compound, case, functional, remark, result
process Ti(OH)3(NHTi(OH)3) + NH3 → Ti(OH)3(NH2) + Ti(OH)3(NH2) under aqueous conditions, "in pure water, 1 M undissociated molecules, continuum solvation only", ωB97M-V/C-PCM//B3LYP-D4, checked against only a few measurements, Gibbs free energy change for the reaction at 25 °C -56.2 kJ mol⁻¹
conversion of SiH2F(GeH3) and H2O to SiH2F(OH) and GeH4 in an aqueous medium, "in pure water, 1 M undissociated molecules, continuum solvation only", ωB97M-V/C-PCM//B3LYP-D4, checked against only a few measurements, Gibbs free energy change for the reaction at 25 °C -109.7 kJ mol⁻¹
aqueous process yielding P(O)(OH)2(OInCl2(H2O)) + PH3 from H3PO4 + InCl2(PH2)(H2O), "in pure water, 1 M undissociated molecules, continuum solvation only", ωB97M-V/SMD//B3LYP-D4, checked against only a few measurements, Gibbs free energy change for the reaction at 25 °C -8.6 kJ mol⁻¹; electronic reaction energy -16.4 kJ mol⁻¹
conversion of H2O2 and GeHF2(GeH3) to H2O and GeHF2(OGeH3) in an aqueous medium, "in pure water, 1 M undissociated molecules, continuum solvation only", r2SCAN-D4/SMD//B3LYP-D4, checked against only a few measurements, Gibbs free energy change for the reaction at 25 °C -362.6 kJ mol⁻¹
conversion of HF and SiH(OH)2(OSiH3) to SiH3(OH) and SiHF(OH)2 in an aqueous medium, "in pure water, 1 M undissociated molecules, continuum solvation only", PBE0-D3(BJ)/SMD//B3LYP-D4, checked against only a few measurements; the continuum hydrates HF too weakly, Gibbs free energy change for the reaction at 25 °C -29.6 kJ mol⁻¹
formation of InF(OH)2(H2O) and In(OH)3(H2O) from H2O and In(OH)2(OInF(OH)(H2O))(H2O) in aqueous solution, "in pure water, 1 M undissociated molecules, continuum solvation only", r2SCAN-D4/SMD//B3LYP-D4, checked against only a few measurements, Gibbs free energy change for the reaction at 25 °C 40.4 kJ mol⁻¹
the aqueous reaction H3PO4 + H6O5Si3 (SMILES O[Si]1(O)O[SiH2]O[SiH2]O1) → Si(OH)2(OP(O)(OH)2)(OSiH2OSiH2OH), "undissociated molecules at 1 mol/L in pure water, no explicit solvent", r2SCAN-D4/SMD//B3LYP-D4, checked against only a few measurements, Gibbs free energy change for the reaction at 25 °C 8.9 kJ mol⁻¹
conversion of HF and GeH(OH)3 to H2 and GeF(OH)3 in an aqueous medium, "in pure water, 1 M undissociated molecules, continuum solvation only", DLPNO-CCSD(T)/CBS//B3LYP-D4 plus ωB97M-V/SMD solvation, checked against only a few measurements; the continuum hydrates HF too weakly, Gibbs free energy change for the reaction at 25 °C -32.6 kJ mol⁻¹
conversion of H2O and GeH(OH)(SiH3)2 to H2 and Ge(OH)2(SiH3)2 in an aqueous medium, "in pure water, 1 M undissociated molecules, continuum solvation only", r2SCAN-D4/SMD//B3LYP-D4, checked against only a few measurements, Gibbs free energy change for the reaction at 25 °C -20.0 kJ mol⁻¹
conversion of H2O and GeH(GeH3)(SiH3)2 to GeH(OH)(GeH3)(SiH3) and SiH4 in an aqueous medium, "in pure water, 1 M undissociated molecules, continuum solvation only", PBE0-D3(BJ)/SMD//B3LYP-D4, checked against only a few measurements, Gibbs free energy change for the reaction at 25 °C 18.7 kJ mol⁻¹
conversion of H2O and GeHF(GeH3)2 to H2 and GeF(OH)(GeH3)2 in an aqueous medium, "in pure water, 1 M undissociated molecules, continuum solvation only", LC-ωPBE-D3(BJ)/SMD//B3LYP-D4, checked against only a few measurements, Gibbs free energy change for the reaction at 25 °C -13.7 kJ mol⁻¹
conversion of SiHF2(SiH3) and H2O2 to SiHF2(OSiH3) and H2O in an aqueous medium, "in pure water, 1 M undissociated molecules, continuum solvation only", PBE0-D3(BJ)/SMD//B3LYP-D4, checked against only a few measurements, Gibbs free energy change for the reaction at 25 °C -526.7 kJ mol⁻¹